First-principles data

formula & symmetry & functional & result \\
\hline
W$_2$CuLi$_2$O$_8$ & P-1, no. 2 & r²SCAN+U & compression modulus 93 GPa \\
Ag2HgSiSe2S2 & C2 & DFT-r2SCAN & ρ 5.80 g/cm3; energy relative to competing phases 37 meV atom⁻¹; cohesive energy 3.09 eV/atom \\